r²SCAN gives La2CuInSe5 (Pnma) a Bader partial charge averaged over La sites of 1.84 e, a Bader partial charge averaged over Cu sites of 0.36 e, a Bader partial charge averaged over In sites of 1.23 e and a Bader partial charge averaged over Se sites of -1.05 e.